First-principles data

crystal	symmetry	case	functional	remark	result
AgInTeS(010) slab	Cc, No. 9	Ag-terminated, with InTeS beneath, from the bulk band edges	HSE06	-	valence band maximum below the vacuum level 5.79 eV
C6H8MnO4S2	P21212	-	HSE06	-	calculated electronic band gap of a single layer 3.92 eV
wurtzite aluminium nitride	P6_3mc, No. 186	pair made of S substituting for N and Y substituting for Al	HSE06	shallow levels aren't counted	highest thermodynamically stable charge state 1 e; lowest charge at which the defect is stable 0 e
NaPrTe2	Fd-3m, No. 227	Zr substituting for Pr, at the defect's most favorable μ limit	r²SCAN+rVV10 with HSE06 band edges	further charges may be stable	ΔE_f(q = +1) with the Fermi energy at the VBM -0.94 eV; ΔE_f(q = 0) with the Fermi energy at the VBM 0.42 eV; ΔE_f(q = -1) with the Fermi energy at the VBM 2.27 eV